When niobium tungsten carbide (Nb3WC4) [R-3m, rhombohedral] is calculated with GGA-PBEsol, the computed band gap is 0.00 eV. When NaLi5Te2F2 [I4/mmm, tetragonal] is calculated with HSE, the computed band gap is 3.64 eV.